Task: estimate the hybrid DFT (HSE06) result for W incorporated on the Al sublattice (W_Al) in wurtzite aluminum nitride (charge +1, spin 1, about C3v symmetry, nucleus: Al with 4 N at 1.87 to 1.90 Å, 3.19 Å from the atom with the most spin, mean of 6 alike) (remark: the isotropic part lacks core polarization).
Answer: isotropic ²⁷Al hyperfine coupling a 9.95 MHz and axial ²⁷Al hyperfine coupling b (A∥ = a + 2b) 0.98 MHz

Task: estimate the HISS result for the complex formed by a Ge vacancy and a Ge vacancy (V_Ge–V_Ge) in zinc-blende Si0.5Ge0.5 (an ordered alloy, net spin 1 μB at charge -1 and 0 μB at charge -2) (remark: the same atoms are lower as another defect; such barriers missed their lab check, and real ones can be far lower).
Answer: Marcus capture barrier (electron capture at charge -1) 0.05 eV